MgTeO4 (P21/c) | DFT (r2SCAN) | ΔH_f: -1.77 eV per atom
ZrBeSi (I4₁md) | DFT (r2SCAN) | ΔH_f: -0.78 eV per atom
Rb2CdIn4As (P4mm) | DFT (PBEsol) | ΔH_f: -0.20 eV per atom
ZrSiO4 (I41/amd) | r²SCAN+rVV10 | ΔH_f: -3.48 eV per atom; vs experimental value: formation enthalpy -1990 kJ/mol, or -3.437 eV/atom (tetragonal)
HfOBr₂ (Imm2) | DFT (r2SCAN) | ΔH_f: -2.27 eV per atom
MoO₂F₂ (Fmm2) | r²SCAN+rVV10 | ΔH_f: -2.45 eV per atom; vs experimental value: MoO2F2 (phase not stated): formation enthalpy -1200 kJ/mol (298 K)
Y₂Ag₂Cd (I4/mmm) | DFT (PBE) | ΔH_f: -0.35 eV per atom
Zr₃Re₃Si₂P (P6̄2m) | DFT (r2SCAN) | ΔH_f: -0.87 eV per atom
Ti₂O₃F₂·4H₂O (C2/m) | r²SCAN+rVV10 | ΔH_f: -1.93 eV per atom
Li₂ScZrN₃ (R3m) | DFT (r2SCAN) | ΔH_f: -1.54 eV per atom
TiNi₂Zn₂ (I4/mmm) | DFT (PBE) | ΔH_f: -0.33 eV per atom
CsLuS₂ (P6₃/mmc) | r²SCAN+rVV10 | ΔH_f: -2.12 eV per atom
ScN₆ (P6₃/m) | DFT (r2SCAN) | ΔH_f: -0.13 eV per atom
PdBeH (P4/mmm) | DFT (r2SCAN) | ΔH_f: 0.00 eV per atom
YNb₄TcOs₄ (P4/mmm) | DFT (PBEsol) | ΔH_f: -0.20 eV per atom
NdW₆Si₂ (I4/mmm) | DFT (r2SCAN) | ΔH_f: -0.01 eV per atom
ScPd₂Be₂Al (Cmmm) | DFT (r2SCAN) | ΔH_f: -0.62 eV per atom
Rb₂LiAlF₆ (P6₃mc) | DFT (r2SCAN) | ΔH_f: -3.46 eV per atom
Ge(TeO₃)₂ (P2₁) | DFT (r2SCAN) | ΔH_f: -1.27 eV per atom
CuSi₂P₃ (Imm2) | r²SCAN+rVV10 | ΔH_f: -0.27 eV per atom
CaFeAsH (P4/nmm) | DFT (r2SCAN) | ΔH_f: -0.70 eV per atom
LiAuIn₄ (I4/mcm) | DFT (r2SCAN) | ΔH_f: -0.27 eV per atom
RbSCN (R3m) | r²SCAN+rVV10 | ΔH_f: -0.48 eV per atom; vs experimental value: RbSCN (Pbcm): formation enthalpy -226 kJ/mol (298 K)
H₅O₂F (P2₁2₁2) | r²SCAN+rVV10 | ΔH_f: -1.21 eV per atom
Ag₂BeTe₂ (P4̄m2) | DFT (r2SCAN) | ΔH_f: -0.10 eV per atom
K₂Ba₂Pt (P3̄m1) | DFT (r2SCAN) | ΔH_f: -0.43 eV per atom
In2Ga4O9 (C2/m) | DFT (r2SCAN) | ΔH_f: -2.00 eV per atom
SrMgF₄ (Cmc2₁) | DFT (PBEsol) | ΔH_f: -3.72 eV per atom
TlHgTaS4 (I-4) | DFT (PBE) | ΔH_f: -0.55 eV per atom
LiPt₂Be (P6̄m2) | DFT (r2SCAN) | ΔH_f: -0.59 eV per atom
Zn2PI (R-3m) | r²SCAN+rVV10 | ΔH_f: -0.21 eV per atom
NbBeZn (Imma) | DFT (PBE) | ΔH_f: -0.15 eV per atom